Simulation summary

We ran r²SCAN molecular dynamics on the recoil ejection of SiBr3 from the surface of Br-modified Si(100) (10.2 Br atoms/nm² added to the clean p(2×2) buckled-dimer surface) (one run with SiBr3 recoiling as a unit at an initial 2.69 eV along the outward normal, bound to the surface by 1 Si–Si bond, its Si starting 1.15 Å below the uppermost atom, 1.18 nm² supercell at 0 K) and found that its m(SiBr3) within the atomic spheres at t = 39.58 fs is 0.00 μB, its m(SiBr3) within the atomic spheres at t = 83.3 fs is 0.00 μB and its m(SiBr3) within the atomic spheres at t = 150.87 fs is 0.00 μB.